Simulation summary

SOGGA predicts that a neutral B interstitial in Mg4Pt5Cu (P4/mmm) (40-atom cell) has a density of electronic states g(E) within roughly 0.4 eV on either side of the Fermi level of 0.235 states/eV per atom.

HSE12s gives a neutral Ni vacancy (site 1 of 5) in PtNi5GeSi5 (Pm) (24-atom cell) a density of electronic states g(E) within roughly 0.4 eV on either side of the Fermi level of 0.217 states/eV per atom.

revTPSS predicts that Ti2Nb3CN4 (P-6m2) has a density of electronic states g(E) within roughly 0.4 eV on either side of the Fermi level of 0.495 states/eV per atom.

WC predicts that a Ga_Zn center (4-fold site) in SrAu2Zn2 (Cmme) (1 in 12) has a density of electronic states g(E) within roughly 0.4 eV on either side of the Fermi level of 0.418 states/eV per atom.

OFR2 gives Au5Ag2Zn5 (C2/m) a density of electronic states g(E) within roughly 0.4 eV on either side of the Fermi level of 0.287 states/eV per atom.

GGA-PBEsol predicts that N substituting for S in a sheet of GeS (11.1% N) (remark: doubtful: a missing or small moment may come from starting with too little spin, or none) has a density of electronic states g(E) within roughly 0.4 eV on either side of the Fermi level of 0.236 states/eV per atom.

HSE gives a Si_C center in Sc2RuAgC (P4/mmm) (1 in 6) a density of electronic states g(E) within roughly 0.4 eV on either side of the Fermi level of 0.435 states/eV per atom.

GGA-PBEsol gives a Zr_Pu center (next to 6 B, 2 Pu and 12 Rh) in Pu2Ir3Rh3B4 (P6/mmm) (1 in 4) a density of electronic states g(E) within roughly 0.4 eV on either side of the Fermi level of 1.021 states/eV per atom, a spin polarisation near the Fermi level of 63.27 % and a cell spin magnetic moment of 14.98 μ_B.

GGA-PBEsol gives Fe substituting for Ru in Ta3Ru (P4/mmm) (1 in 8) a density of electronic states g(E) within roughly 0.4 eV on either side of the Fermi level of 0.580 states/eV per atom, a spin polarisation near the Fermi level of 3.80 %, a cell spin magnetic moment of 0.430 μ_B and a maximum site-projected spin moment of 0.860 μ_B.

r²SCAN predicts that a neutral V_Sn center in ZrCu2Sn (P63/mmc) (32-atom cell) has a density of electronic states g(E) within roughly 0.4 eV on either side of the Fermi level of 0.270 states/eV per atom.

HSE gives a neutral V_N center (site 2 of 2) in Hf5TiC2N4 (P-3m1) (36-atom cell) a density of electronic states g(E) within roughly 0.4 eV on either side of the Fermi level of 0.221 states/eV per atom.

LDA gives Au2As4OF23 (P1) a density of electronic states g(E) within roughly 0.4 eV on either side of the Fermi level of 0.109 states/eV per atom.

WC predicts that a Ru_Fe center in Heusler MnFe2Si (1 in 16) has a density of electronic states g(E) within roughly 0.4 eV on either side of the Fermi level of 0.782 states/eV per atom, a spin polarisation near the Fermi level of 83.12 %, a cell spin magnetic moment of 24.02 μ_B and a maximum site-projected spin moment of 2.351 μ_B.

rev-vdW-DF2 predicts that a Hg_In center in La3Rh2In3 (P31m) (1 in 9) has a density of electronic states g(E) within roughly 0.4 eV on either side of the Fermi level of 0.715 states/eV per atom.

SOGGA11 predicts that a neutral V_Ga center in RuGa (P4/mmm) (under -1.5% of biaxial strain in the (001) plane, 32-atom cell) has a density of electronic states g(E) within roughly 0.4 eV on either side of the Fermi level of 0.936 states/eV per atom.

LAK predicts that Pd3In (Fmmm) has a density of electronic states g(E) within roughly 0.4 eV on either side of the Fermi level of 0.463 states/eV per atom.

vdW-DF-cx predicts that Sr2PdCuAs2 (P-6m2) (remark: doubtful) has a density of electronic states g(E) within roughly 0.4 eV on either side of the Fermi level of 0.270 states/eV per atom.

PBEsol+SOC gives KU2Se6 (Immm) a density of electronic states g(E) within roughly 0.4 eV on either side of the Fermi level of 1.212 states/eV per atom, a maximum site-projected spin moment of 1.391 μ_B and a maximum on-site orbital magnetic moment (absolute value) of 1.850 μ_B.

HSE predicts that a neutral Ge_Ir center (10-fold site) in TiIrGe (P-62c) (36-atom cell) has a density of electronic states g(E) within roughly 0.4 eV on either side of the Fermi level of 0.281 states/eV per atom.

r2SCAN+SOC predicts that Pd12Au3Sb (P4/mmm) has a density of electronic states g(E) within roughly 0.4 eV on either side of the Fermi level of 1.004 states/eV per atom.

HSE predicts that a neutral V_Ta center in Ta6GaSb (Pm-3) (32-atom cell) has a density of electronic states g(E) within roughly 0.4 eV on either side of the Fermi level of 0.674 states/eV per atom.

r²SCAN gives Y2PdGa (P21/m) a density of electronic states g(E) within roughly 0.4 eV on either side of the Fermi level of 0.614 states/eV per atom.

GGA-PBEsol gives a Pb_W center in chi-WCo3 (1 in 6) a density of electronic states g(E) within roughly 0.4 eV on either side of the Fermi level of 0.997 states/eV per atom, a spin polarisation near the Fermi level of -3.19 %, a cell spin magnetic moment of 2.097 μ_B and a maximum site-projected spin moment of 0.171 μ_B.

HSE12 predicts that a Mg_In center in Hf3Ti2In3 (P63/mcm) (8.33% Mg) has a density of electronic states g(E) within roughly 0.4 eV on either side of the Fermi level of 0.636 states/eV per atom.

EV93 predicts that Ti2ZnN MAX phase has a density of electronic states g(E) within roughly 0.4 eV on either side of the Fermi level of 0.531 states/eV per atom.

HISS gives TbB6 (Pm-3m) (remark: doubtful: the cells may be in different spin or electronic states, so their differences needn't come from the stated change) a density of electronic states g(E) within roughly 0.4 eV on either side of the Fermi level of 0.576 states/eV per atom, a spin polarisation near the Fermi level of -84.46 % and a maximum site-projected spin moment of 5.790 μ_B.

HSE gives a neutral Si vacancy (site 2 of 4) in Sr4Zn2AlSi5 (P-6m2) (36-atom cell) a density of electronic states g(E) within roughly 0.4 eV on either side of the Fermi level of 0.240 states/eV per atom.

r²SCAN predicts that Te substituting for Se in AgInSe2 (R-3m) (1 in 26) has a density of electronic states g(E) within roughly 0.4 eV on either side of the Fermi level of 0.305 states/eV per atom.

GGA-PBEsol predicts that Pd4S (P-421c) has a density of electronic states g(E) within roughly 0.4 eV on either side of the Fermi level of 0.593 states/eV per atom, a Voigt–Reuss–Hill shear modulus of 47.93 GPa, a Young's modulus (Voigt–Reuss–Hill average) of 132.1 GPa, a single-crystal elastic constant C11 of 265.6 GPa, a single-crystal elastic constant C12 of 133.1 GPa and a single-crystal elastic constant C13 of 147.9 GPa.

r2SCAN+rVV10 gives Sb substituting for Zr in AlB2-type ZrB2 (P6/mmm) (12.5% Sb) a density of electronic states g(E) within roughly 0.4 eV on either side of the Fermi level of 0.160 states/eV per atom.

SCAN+rVV10 predicts that a neutral Ge_P center in YFe2GeP (I4mm) (25-atom cell) (remark: doubtful: the average over energy may be far from the value at the Fermi level itself, and can even change the other way) has a density of electronic states g(E) within roughly 0.4 eV on either side of the Fermi level of 0.655 states/eV per atom.

r²SCAN predicts that Li substituting for Mg (next to 2 Ag, 9 Mg and 3 Rh) in Mg3RhAg (C2/c) (1 in 18) has a density of electronic states g(E) within roughly 0.4 eV on either side of the Fermi level of 0.369 states/eV per atom.